First-principles data

Calculations on La3ScO6 (21-34) (R-3) with r²SCAN yield a semilocal ionisation energy of 4.73 eV and a semilocal electron affinity of 0.22 eV.